Calculated properties

- transition state of the gas-phase oxidative addition Cu(acac) + CH3CH2I → Cu(C2H5)(acac)I, singlet path; acac: acetylacetonate: ωB97X-D3(BJ) absolute value of the imaginary frequency 196 cm^-1, total Hirshfeld charge of the reactant 1 fragment -0.03 e
- the transition state of the gas-phase protolysis Nb((CH3)3CN)(N(CH3)2)3 + (CH3)2NNH2 → Nb(CH3N(CH3)NH)((CH3)3CN)(N(CH3)2)2 + HN(CH3)2, singlet path: ωB97X-D3(BJ) absolute value of the imaginary frequency 1034 cm^-1, total Hirshfeld charge of the reactant 1 fragment -0.06 e
- transition state of the gas-phase ligand metathesis of PtF₆ with SiH₂I₂ yielding PtF₅I and SiH₂FI, step 2 of 2 on the triplet surface: ωB97X-D3(BJ) absolute value of the imaginary frequency 117 cm^-1, length of the additional F-I bond between the two reactants 2.34 Å, Mayer bond order of the additional F–I bond between the two reactants 0.36, total Hirshfeld charge of the reactant 1 fragment -0.59 e, summed atomic spin populations Σρ_spin of the reactant 1 fragment 0.61
- transition state of the gas-phase protolysis Pt(CH3)2(cod) + CH3CH(CH3)OH → Pt(CH3CH(CH3)O)(CH3)(cod) + CH4, singlet path; cod: 1,5-cyclooctadiene: ωB97X-D3(BJ) absolute value of the imaginary frequency 1382 cm^-1, total Hirshfeld charge of the reactant 1 fragment 0.18 e
- transition state of the gas-phase ligand exchange Mo((CH3)3CN)2(N(CH3)2)2 + AlH3 → MoH((CH3)3CN)2(N(CH3)2) + AlH2(N(CH3)2), S = 0 pathway, step 2 of 2: ωB97X-V absolute value of the imaginary frequency 228 cm^-1, length of the additional Mo-Al bond between the two reactants 2.81 Å, Mayer bond order of the additional Mo–Al bond between the two reactants 0.26, length of the additional N-Al bond between the two reactants 2.56 Å, Mayer bond order of the additional N–Al bond between the two reactants 0.20, total Hirshfeld charge of the reactant 1 fragment 0.10 e
- the transition state of the gas-phase abstraction Cu(P(CH3)3)(acac) + H → Cu(P(CH2)(CH3)2)(acac) + H2, doublet path; acac: acetylacetonate: ωB97X-D3(BJ) absolute value of the imaginary frequency 1506 cm^-1, total Hirshfeld charge of the reactant 1 fragment 0.03 e, summed atomic spin populations Σρ_spin of the reactant 1 fragment 0.60
- InF₃ + SiHCl₃ → In(SiCl₃)F₂ + HF silylation transition state in the gas phase, S = 0 pathway: ωB97X-D3(BJ) absolute value of the imaginary frequency 443 cm^-1, length of the additional In-Cl bond between the two reactants 2.57 Å, Mayer bond order of the additional In–Cl bond between the two reactants 0.38, total Hirshfeld charge of the reactant 1 fragment -0.10 e
- the transition state of the gas-phase protolysis Ru(MeCp)2 + N2H4 → Ru(NH2NH)(MeCp) + MeCpH, singlet path; MeCpH: 1-methylcyclopentadiene: ωB97X-D3(BJ) absolute value of the imaginary frequency 1544 cm^-1, total Hirshfeld charge of the reactant 1 fragment -0.15 e